First-principles data

## Cl$_6$Li$_2$Se (P1, triclinic), gap: HSE06, wavelength: 589, thickness: 500
r2SCAN+rVV10 results
computed Kane energy at the minimum direct band gap: 1.27 eV

## F$_5$O$_8$Tc$_3$ (P$\bar{1}$, triclinic)
r2SCAN+rVV10 results
computed Kane energy at the minimum direct band gap: 0.01 eV

## 3R-CuO$_2$Sc, gap: HSE06, wavelength: 589, thickness: 500
r2SCAN+rVV10 results
computed Kane energy at the minimum direct band gap: 1.95 eV

## AgI$_2$ (R$\bar{3}$m, rhombohedral)
r2SCAN+rVV10 results
computed Kane energy at the minimum direct band gap: 0.00 eV

## Ba$_2$MgMoN$_4$ (I$\bar{4}$, tetragonal)
DFT-r2SCAN results
computed Kane energy at the minimum direct band gap: 0.72 eV

## AgSiAs (R3m)
DFT-r2SCAN results
computed Kane energy at the minimum direct band gap: 3.38 eV
computed absorption onset relative to the band gap: 0.51 eV

## CdSe$_3$Si (I$\bar{4}$2d, tetragonal)
DFT-r2SCAN results
computed Kane energy at the minimum direct band gap: 8.54 eV

## AgMgF5 (C2/c), gap: G0W0, wavelength: 589, thickness: 500
DFT-r2SCAN results
computed Kane energy at the minimum direct band gap: 0.00 eV

## As$_5$Na$_{11}$Si$_6$Te$_{22}$ (C2, monoclinic), gap: HSE06, wavelength: 589, thickness: 30
r2SCAN+rVV10 results
computed Kane energy at the minimum direct band gap: 0.01 eV

## Ba2HgAs2 (Cmc21)
r2SCAN+rVV10 results
computed Kane energy at the minimum direct band gap: 0.60 eV

## Ba2La3P3H4 (I4/mmm)
DFT-r2SCAN results
computed Kane energy at the minimum direct band gap: 0.44 eV

## NaO$_5$PTi (Cc, monoclinic)
r2SCAN+rVV10 results
computed Kane energy at the minimum direct band gap: 0.01 eV

## CaF$_4$Zn (I4$_1$/a, tetragonal)
DFT-r2SCAN results
computed Kane energy at the minimum direct band gap: 1.11 eV

## BrSbSe (Pnma, orthorhombic)
DFT-r2SCAN results
computed Kane energy at the minimum direct band gap: 0.28 eV

## GaInS$_2$ (R3m, rhombohedral)
r2SCAN+rVV10 results
computed Kane energy at the minimum direct band gap: 2.25 eV

## CaCl$_4$GeY$_2$ (P$\bar{3}$m1, trigonal), gap: G0W0, wavelength: 1064, thickness: 500
DFT-r2SCAN results
computed Kane energy at the minimum direct band gap: 1.65 eV